DFT results

Crystal; Space group; experiment; Functional; Remark; ΔHf [eV atom⁻¹]
TaSnTiS6; R3; -; rVV10; -; -1.0
C12H16CdN2O8; C2/m; -; PBEsol+D3; doubtful: it includes the strain energy of another functional's geometry; -0.6
PbCs2Br4; C2/m; -; PET-MAD-S 1.6 (machine-learned potential); -; -1.8
NbS2; Pa-3; NbS2 (phase not stated): formation enthalpy -1.23 eV/atom (298.15 K); rev-vdW-DF2; -; -0.8
Y2Ni5Si2; P4/mmm; -; SevenNet-l3i5 (machine-learned potential); -; -0.6
PbZnP2; Aem2; -; LDA; doubtful: it includes the strain energy of another functional's geometry; 0.0
Mn9Dy5As7; P-6; -; PBE; -; -0.6
Al3CuIr4; Pmmm; -; r2SCAN; -; -0.8
Zn4MgS4Te; Imm2; -; r2SCAN; -; -1.0
Ru5Ge2Si3; P2/m; -; r2SCAN+rVV10; doubtful: it includes the strain energy of another functional's geometry; -0.5
ReNbSe4; Pm; -; rVV10; -; -0.6
In3VO4; Imm2; -; PBEsol; -; -1.5
Cr2Sc2Ba3As2O5; I4/mmm; -; r2SCAN; doubtful: it includes the strain energy of another functional's geometry; -2.5
ZnFe6Si; P-6m2; -; PET-OMat-S (machine-learned potential); -; -0.1
CuPt6Fe; I4/mmm; -; MACE-MPA-0 (machine-learned potential); -; -0.2
InRh2Np2; P4/mbm; -; r2SCAN; -; -0.7
GaGdO3; Pm-3m; -; PBEsol; -; -2.6
BiLiSi2O6; R3; -; r2SCAN; -; -2.2
Ag3Ni5; Pmm2; -; MACE-MPA-0 (machine-learned potential); -; 0.3
CrTiAs; P-62m; -; PBEsol; -; -0.7
ScLuCs2Te4; R-3m; -; HSE06; -; -1.5
Ni5Pt2Fe2; C2/m; -; r2SCAN; doubtful: it includes the strain energy of another functional's geometry; -0.1
Sn4CuAuNi2; P312; -; PET-OMat-S (machine-learned potential); -; -0.2
SnCdAs2; Cm; SnCdAs2 (I-42d): formation enthalpy -60.7 kJ/mol; MS-B86bl; doubtful: it includes the strain energy of another functional's geometry; -0.1
Sb3Te4; R-3m; -; LDA; -; -0.1
hexagonal InGaO3; P63/mmc; -; PBEsol+D3(BJ); doubtful: it includes the strain energy of another functional's geometry; -1.9
Ca2In; I4/mmm; -; PBEsol; -; -0.4
IrPd2NiSi4; Pm; -; MACE-MPA-0 (machine-learned potential); -; -0.6
CaIn2Sb; P4/mmm; -; LAK; -; -0.4
Pb2Y; Cmcm; Pb2Y (phase not stated): formation enthalpy -111.7 kJ/mol (direct isoperibol calorimetry); AM05; doubtful: it includes the strain energy of another functional's geometry; -0.4
CuEuAs; I41md; -; SevenNet-0 (machine-learned potential); -; -0.9
CuAu2Ta; P4/mmm; -; PET-OMat-S (machine-learned potential); -; -0.1